First-principles data

HSE06 predicts that Sn4GeTe5 (space group I4) (+2% biaxial strain in the (001) plane) has a calculated smallest direct gap of 0.841 eV. HSE12s predicts that C9H6FNO3Te (space group P-1) has a calculated smallest direct gap of 2.607 eV.